{"compound": "(001) NaCl-type CsI surface", "system": "15.3-Å-thick slab", "method": "DFT (PBE)", "E_vac − E_CBM [eV]": 1.60, "measured": "CsI (Pm-3m): electron affinity = 0.1 eV"}
{"compound": "In2AlSb3", "space_group": "I-4m2", "system": "(100) surface, 4.5 Å film", "method": "DFT (PBEsol)", "E_vac − E_CBM [eV]": 3.84}
{"compound": "(112̄0) Cd1 Hg1 S2 surface", "space_group": "P3m1", "system": "8.3-Å-thick slab", "method": "HSE06 hybrid DFT", "E_vac − E_CBM [eV]": 4.17}
{"compound": "(101) Ga1 Te2 Tl1 surface", "space_group": "I4/mcm", "system": "10.5-Å-thick slab", "method": "LAK", "E_vac − E_CBM [eV]": 3.95}
{"compound": "(112̄0) wurtzite SiGe surface", "space_group": "P6₃mc", "system": "H-passivated thin film, t = 7.9 Å", "method": "rev-vdW-DF2", "E_vac − E_CBM [eV]": 3.17}
{"compound": "(001) β-RuP₄ surface", "system": "18.6-Å-thick slab", "method": "r2SCAN meta-GGA", "E_vac − E_CBM [eV]": 4.62}
{"compound": "(010) monoclinic ZrO₂ surface", "system": "7.9-Å-thick slab", "method": "revPBE", "E_vac − E_CBM [eV]": 1.54, "measured": "ZrO2 (phase not stated): electron affinity = 2.4 eV"}
{"compound": "(001) rocksalt AgCl surface", "space_group": "Fm3̄m", "system": "5.5-Å-thick slab", "method": "r2SCAN meta-GGA", "E_vac − E_CBM [eV]": 4.11, "measured": "AgCl (Fm-3m): electron affinity = 3 eV"}
{"compound": "In4 S1 Se1 Te2", "space_group": "Pm", "system": "two-dimensional crystal, 1-layer", "method": "HSE06@PBE", "remark": "doubtful", "E_vac − E_CBM [eV]": 3.93}
{"compound": "CsSbO2", "space_group": "C2/c", "system": "(001) surface, 4.7 Å film", "method": "LAK", "E_vac − E_CBM [eV]": 1.79}
{"compound": "Ba1 S1", "system": "thin film exposing the (110) face, around 11 angstroms thick, outermost barium swapped out for calcium", "method": "DFT (PBE)", "E_vac − E_CBM [eV]": 3.07}
{"compound": "(112̄0) Si5 Sn1 surface", "space_group": "P3m1", "system": "H-passivated thin film, t = 7.9 Å", "method": "DFT-LDA", "E_vac − E_CBM [eV]": 3.72}
{"compound": "(100) bronze-phase TiO₂ surface", "system": "11.5-Å-thick slab", "method": "r2SCAN meta-GGA", "E_vac − E_CBM [eV]": 4.61, "measured": "TiO2 (rutile, P42/mnm): electron affinity = 4 eV (single crystal, derived from Au barrier height, assuming effective mass 9 m0, Au Schottky barrier)"}
{"compound": "Cd1 F2", "system": "thin film exposing the (111) face, around 10 angstroms thick, outermost fluorine swapped out for bromine", "method": "HSE06@PBE", "E_vac − E_CBM [eV]": 4.82}
{"compound": "F1 H3 O1", "space_group": "Pnma", "system": "two-dimensional crystal, 1-layer", "method": "PBE+D3(BJ)", "E_vac − E_CBM [eV]": 1.74}
{"compound": "wurtzite CdSe", "space_group": "P63mc", "system": "(11-20) surface, 10.8 Å film", "method": "RPBE", "E_vac − E_CBM [eV]": 4.11, "measured": "CdSe (wurtzite, P63mc): electron affinity = 4.95 eV (300 K)"}
{"compound": "(112̄0) Ge4 S1 Sn1 Te4 surface", "space_group": "R3m", "system": "6.3-Å-thick slab", "method": "HSE06 hybrid DFT", "E_vac − E_CBM [eV]": 4.16}
{"compound": "(110) chalcopyrite BeSnAs₂ surface", "system": "4.0-Å-thick slab", "method": "r2SCAN meta-GGA", "E_vac − E_CBM [eV]": 4.33}
{"compound": "(112̄0) Mg1 S4 Se1 Zn4 surface", "space_group": "R3m", "system": "7.8-Å-thick slab", "method": "DFT (PBE)", "E_vac − E_CBM [eV]": 3.60}
{"compound": "(001) rocksalt GaN surface", "space_group": "Fm3̄m", "system": "10.6-Å-thick slab", "method": "r2SCAN meta-GGA", "E_vac − E_CBM [eV]": 4.42, "measured": "GaN (wurtzite, P63mc): electron affinity = 4.1 eV (298 K)"}
{"compound": "N2 Sc1 Y1", "system": "thin film exposing the (110) face, thickness ≈ 10 Å, indexed as {100} in the underlying cubic cell, Ga substituted for the outermost Y", "method": "HSE06 hybrid DFT", "E_vac − E_CBM [eV]": 4.32}
{"compound": "thortveitite (Sc2Si2O7)", "space_group": "C2/m", "system": "(110) surface, 15.2 Å film", "method": "DFT (PBEsol)", "E_vac − E_CBM [eV]": 3.10}
{"compound": "Ga2AlPAs2", "space_group": "I-4m2", "system": "(100) surface, 4.0 Å film", "method": "r2SCAN meta-GGA", "E_vac − E_CBM [eV]": 3.68}
{"compound": "(112̄0) ilmenite-type MgTiO₃ surface", "system": "5.1-Å-thick slab", "method": "DFT (PBE)", "E_vac − E_CBM [eV]": 3.62}